Computed values

GGA-PBEsol gives Au2Zn2In (space group I4/mmm, #139) a lowest optical phonon at the zone centre (negative if imaginary) of 56.19 cm⁻¹.
MACE-MPA-0 (machine-learned potential) predicts that Ru2PtCuAl2 (space group Cmmm, #65) has a lowest optical phonon at the zone centre (negative if imaginary) of 80.90 cm⁻¹.